crystal & space group & system & method & remark & result \\
\hline
high-temperature tetragonal NbPO$_5$ & - & -1% biaxial strain in the (001) plane & DFT-PBE & - & ΔE vs. the undeformed cell 2.352 meV/atom; avg. in-plane stress (+ = tension) -2.830 GPa \\
ZrS$_2$ & - & ultrathin sheet, +2% uniaxial strain along a shortest lattice vector & PET-MAD-S 1.6+D3(BJ) (machine-learned potential) & - & ΔE vs. the undeformed cell 3.515 meV/atom; uniaxial membrane stress (negative in compression) 1.428 N/m \\
tetragonal MnFe$_2$Ga & #139 & +2.25% biaxial strain in the (001) plane, other dimensions held & DFT-PBEsol & doubtful & ΔE vs. the undeformed cell 16.97 meV/atom \\
hexagonal diamond Si & - & +3.6% biaxial strain in the (0001) plane & SCC-DFTB (tight binding) & - & ΔE vs. the undeformed cell 35.04 meV/atom; avg. in-plane stress (+ = tension) 7.273 GPa \\
Y2TaNbO8 & C2 & +1.5% uniaxial strain along [010] & DFT-r2SCAN & - & ΔE vs. the undeformed cell 1.711 meV/atom; uniaxial stress σ (positive in tension) 3.021 GPa \\
orthorhombic Sb$_2$WO$_6$ & #41 & +2% biaxial strain in the (010) plane, other dimensions held & PET-OMat-S (machine-learned potential) & doubtful: it relaxed to a cell whose proportions differ from the given one's by over 8% & ΔE vs. the undeformed cell 5.884 meV/atom; avg. in-plane stress (+ = tension) 2.894 GPa \\
rock-salt ScN & #225 & +3% uniaxial strain along [001] & DFT-PBE & - & ΔE vs. the undeformed cell 9.511 meV/atom; uniaxial stress σ (positive in tension) 8.765 GPa \\
α-quartz SiO2 & P3221 & +2% uniaxial strain along [11-20] & DFT-PBEsol & - & ΔE vs. the undeformed cell 0.759 meV/atom; uniaxial stress σ (positive in tension) 1.340 GPa \\
monoclinic AlTaO$_4$ & #12 & -3.6% biaxial strain in the (001) plane & DFT-PBE & - & ΔE vs. the undeformed cell 39.34 meV/atom; avg. in-plane stress (+ = tension) -15.25 GPa \\
dolomite CaMgC2O6 & R-3 & -3.6% biaxial strain in the (0001) plane, other dimensions held & r2SCAN+rVV10 & - & ΔE vs. the undeformed cell 29.21 meV/atom; avg. in-plane stress (+ = tension) -12.89 GPa \\
HfO2 & C2/m & -1.6% biaxial strain in the (100) plane & DFT-PBE & - & ΔE vs. the undeformed cell 6.607 meV/atom; avg. in-plane stress (+ = tension) -4.366 GPa \\
Si5C3 & Pm & +2% uniaxial strain along [100] & MEAM (force field) & - & ΔE vs. the undeformed cell 3.382 meV/atom; uniaxial stress σ (positive in tension) 4.280 GPa \\
antiperovskite Sc$_3$BPb & - & +4.5% shear strain between [110] and [001] & SevenNet-0 (machine-learned potential) & - & ΔE vs. the undeformed cell 1.528 meV/atom; τ$_{shear}$ 0.538 GPa \\
monoclinic ordered Hf$_{0.5}$Zr$_{0.5}$O$_2$ & #7 & +1% biaxial strain in the (010) plane & DFT-PBEsol & - & ΔE vs. the undeformed cell 1.837 meV/atom; avg. in-plane stress (+ = tension) 2.561 GPa \\
trigonal Ga$_2$AlN$_3$ & #156 & +2.25% shear strain between [1-100] and [0001] & PET-OMat-S (machine-learned potential) & - & ΔE vs. the undeformed cell 1.815 meV/atom; τ$_{shear}$ 2.251 GPa \\
monoclinic ordered Sn$_{0.125}$Si$_{0.875}$ & #6 & +0.75% biaxial strain in the (100) plane & GFN1-xTB (tight binding) & - & ΔE vs. the undeformed cell 1.324 meV/atom; avg. in-plane stress (+ = tension) 1.245 GPa \\
rhombohedral Ba$_2$PCl & #166 & +3% biaxial strain in the (10-10) plane & DFT-PBEsol & - & ΔE vs. the undeformed cell 9.278 meV/atom; avg. in-plane stress (+ = tension) 1.452 GPa \\
monoclinic InGaAsSb & #8 & +2% biaxial strain in the (010) plane & PET-OMat-S (machine-learned potential) & - & ΔE vs. the undeformed cell 6.480 meV/atom; avg. in-plane stress (+ = tension) 1.699 GPa \\
rhombohedral TiCrC$_2$ & #166 & +1.5% biaxial strain in the (11-20) plane, other dimensions held & DFT-PBEsol & doubtful & ΔE vs. the undeformed cell 8.957 meV/atom \\
emplectite (CuBiS$_2$) & - & -1.5% uniaxial strain along [100] & PET-OMAD-S (machine-learned potential) & - & ΔE vs. the undeformed cell 0.781 meV/atom; uniaxial stress σ (positive in tension) -0.854 GPa \\
tetragonal SmMn$_2$Si$_2$ & #139 & -3% biaxial strain in the (001) plane & MACE-MPA-0 (machine-learned potential) & - & ΔE vs. the undeformed cell 17.77 meV/atom; avg. in-plane stress (+ = tension) -6.112 GPa \\
rhombohedral LiAgTa$_2$O$_6$ & #155 & +3% biaxial strain in the (0001) plane, other dimensions held & DFT-PBEsol & - & ΔE vs. the undeformed cell 19.51 meV/atom; avg. in-plane stress (+ = tension) 8.803 GPa \\
monoclinic W$_2$SSe$_2$Te & #8 & +2.4% shear strain between [001] and [010] & rev-vdW-DF2 & - & ΔE vs. the undeformed cell 2.791 meV/atom; τ$_{shear}$ 1.748 GPa \\
hexagonal La$_2$O$_3$ & #164 & +3% biaxial strain in the (0001) plane & PBE+D3(BJ) & - & ΔE vs. the undeformed cell 19.30 meV/atom; avg. in-plane stress (+ = tension) 6.007 GPa \\
orthorhombic ordered Hf$_{0.5}$Ti$_{0.5}$Si & #31 & -2.25% biaxial strain in the (001) plane & PET-OMAD-S (machine-learned potential) & - & ΔE vs. the undeformed cell 16.04 meV/atom; avg. in-plane stress (+ = tension) -7.589 GPa \\
Zn$_2$PBr & - & ultrathin sheet, +0.75% uniaxial strain along a shortest lattice vector & PET-OMAD-S (machine-learned potential) & - & ΔE vs. the undeformed cell 0.218 meV/atom; uniaxial membrane stress (negative in compression) 0.316 N/m \\
tetragonal KCs$_3$BrICl$_2$ & #123 & +4.5% shear strain between [001] and [100] & PET-OMat-S (machine-learned potential) & - & ΔE vs. the undeformed cell 1.087 meV/atom; τ$_{shear}$ 0.163 GPa \\
orthorhombic Mg$_2$CdZn$_2$Te$_5$ & #44 & -1.5% biaxial strain in the (010) plane & PET-MAD-S 1.6+D3(BJ) (machine-learned potential) & - & ΔE vs. the undeformed cell 3.447 meV/atom; avg. in-plane stress (+ = tension) -1.167 GPa \\
RuO4 & P-43n & -2.4% biaxial strain in the (111) plane & PET-MAD-S 1.6+D3(BJ) (machine-learned potential) & - & ΔE vs. the undeformed cell 1.452 meV/atom; avg. in-plane stress (+ = tension) -0.680 GPa \\
monoclinic ordered Ta$_{0.5}$Nb$_{0.5}$P$_2$ & #8 & +1.2% uniaxial strain along [100] & PET-MAD-S 1.6 (machine-learned potential) & - & ΔE vs. the undeformed cell 1.871 meV/atom; uniaxial stress σ (positive in tension) 3.005 GPa \\
rhombohedral ordered Ga$_{1.5}$Al$_{0.5}$O$_3$ & #146 & -0.75% uniaxial strain along [0001] & GFN1-xTB (tight binding) & - & ΔE vs. the undeformed cell 0.339 meV/atom; uniaxial stress σ (positive in tension) -1.409 GPa \\
orthorhombic FeCoPdAu & #47 & +3% shear strain between [001] and [100] & SevenNet-l3i5 (machine-learned potential) & - & ΔE vs. the undeformed cell 3.502 meV/atom; τ$_{shear}$ 2.636 GPa \\